DFT results

AlB2-type MnB2 (P6/mmm) was studied in PBEsol+DMFT (remark: not the ground state), where its highest long-lived on-site d-electron moment in the paramagnetic (PM) phase equals 1.864 μB and its largest instantaneous d-shell moment m_inst equals 2.537 μB. Al3Ag2Cu2 (P1) was studied in EAM (force field), where its speed of sound (shear waves, polycrystal) equals 2.412 km/s and its θ_D^el equals 323.7 K. Hf6C5O (C2/m) was studied in r2SCAN, where its shortest interatomic contact equals 2.248 Å. A sheet of W3MoS4Te4 (Cm) (1 layer) was studied in SOGGA, where its electron affinity (EA) equals 3.71 eV. The (001) surface of Mg5In2Sn2 (C2/m) (12.4 Å film) was studied in HSE06, where its electron work function equals 3.64 eV. Lu substituting for Zr (site 3 of 3) in HfZr3S6Se2 (P2/m) (1 in 6) was studied in r2SCAN+D3(BJ)-ATM, where its ΔE_sub equals 0.34 eV. Within r2SCAN+rVV10, a neutral B-site vacancy (VB) (next to 2 B, 1 Co and 7 Fe) in Co3Fe5B4 (Cm) (36-site supercell, all Δμ = 0 relative to the elemental phases) (remark: doubtful: it includes the strain energy of another functional's geometry) is found to have a formation enthalpy of 1.47 eV. La-site Lu (LuLa) in T′-CuLa2O4 (on 1 of 10 sublattice sites) was studied in vdW-DF2, where its density of states within about 0.4 eV of the Fermi energy equals 0.249 states/eV per atom. Within PBEsol, Ru-site Pt (PtRu) (5-fold site) in Ru2LaSb2 (Cmme) (on 1 of 12 sublattice sites) is found to have a density of states within about 0.4 eV of the Fermi energy of 0.598 states/eV per atom. A neutral Pt-site vacancy (VPt) in PtCo2Ti (P4/mmm) (supercell of 32 atoms) was studied in r2SCAN+rVV10, where its density of states within about 0.4 eV of the Fermi energy equals 0.562 states/eV per atom, its DOS spin polarization near E_F equals -78.27 %, its total magnetic moment per cell equals 14.23 μB and its largest local magnetic moment (spin contribution) equals 1.381 μB. Within r2SCAN, a (10-10)-oriented surface of Ga3PdMg2 (P63/mmc) (13.6-Å-thick slab) is found to have a density of states within about 0.2 eV of the Fermi energy of 0.248 states/eV per atom. Within PET-MAD-S 1.6 (machine-learned potential), In2Pd4ZrHf (P-6m2) is found to have a mean atomic volume of 18.3 Å³ per atom. Within PET-MAD-S 1.6 (machine-learned potential), Hf2Ti4BiSb (P-1) is found to have a B_0 of 103 GPa. Al2InNP2 (Imm2) was studied in MACE-MPA-0 (machine-learned potential), where its mean atomic volume equals 18.4 Å³ per atom. A (101)-oriented surface of Pd2Nb3 (I4/mmm) (11.0-Å-thick slab) was studied in HISS (remark: doubtful: it includes the strain energy of another functional's geometry), where its specific surface energy equals 2.51 J m-2. Sn3S2SeTe3 (R3) was studied in LDA, where its density of states within about 0.4 eV of the Fermi energy equals 0.347 states/eV per atom. Within MACE-MPA-0 (machine-learned potential), a (010)-oriented surface of Ni2Ta2GeSi (Pmc21) (14.1-Å-thick slab) is found to have a specific surface energy of 2.26 J m-2. Within r2SCAN, the (010) surface of SrLaAgSTe2 (Cmcm) (21.6 Å film) is found to have a specific surface energy of 0.54 J m-2. Within r2SCAN, a (11-20)-oriented surface of InCaCsBr6 (P312) (10.8-Å-thick slab) is found to have an ionization potential (IP) of 6.86 eV. Within HISS, In substituting for Sb in Sc4CuC2Sb (P-6m2) (1 in 4) is found to have a density of states within about 0.4 eV of the Fermi energy of 0.394 states/eV per atom. A (101)-oriented surface of Au3Zr2Mg (P4/mmm) (11.9-Å-thick slab) was studied in r2SCAN+D3(BJ), where its calculated E_gap equals 0.00 eV. Within PET-OMat-S (machine-learned potential), SnGe4Te5 (Cm) is found to have a formation energy from the elements of -0.14 eV/atom. Within PBEsol, In4GeS3 (Pmmn) is found to have a lowest zone-center optical phonon frequency (negative if imaginary) of 16.97 cm⁻¹. Within r2SCAN, the (001) surface of InCrO3 (Pnma) (10.3 Å film) (remark: not the ground state) is found to have a net spin moment of 0.60 μ_B/atom.